Calculated properties

Compound; Space group; System; Theory; Density of states within about 0.4 eV of the Fermi level [states/eV per atom]; Spin polarisation near the Fermi level [%]; Net spin moment of the cell [μB]; Largest spin moment on one atom [μB]
intermetallic CoPd; P3m1; iron incorporated on the cobalt sublattice (FeCo) (site 1 of 4), dopant: Fe, 25%; DFT-PBE; 0.942; -61.16; 9.544; 2.883